Computed values

* zinc oxide, ruthenium-for-zinc substitution, charge +3, spin 1/2, about Cs symmetry, nucleus: Zn with 3 O at 1.89 to 1.96 Å, 3.12 Å from the atom with the most spin: r2SCAN on HSE06 geometries zinc-67 nuclear quadrupole coupling constant (NQCC) 53.4 MHz, Voronoi spin population of the atom 0.010 electrons
* IGZO (P2/m), nitrogen-zinc pair (N_O–Zn_Ga), Ga and Zn ordered in rows, charge +3, spin 1/2, on the O site with 1 Ga and 3 In at a mean 2.15 Å, about C1 symmetry, nucleus: Zn with 4 O at 1.88 to 2.07 Å, part of the defect, 2.74 Å from the atom with the most spin: HSE06 hybrid DFT zinc-67 nuclear quadrupole coupling constant (NQCC) -30.3 MHz, η_EFG 0.46, Voronoi spin population of the atom 0.003 electrons, l = 0 projected spin population in the atom's PAW sphere 0.001 electrons, d-orbital spin population in the atom's PAW sphere 0.002 electrons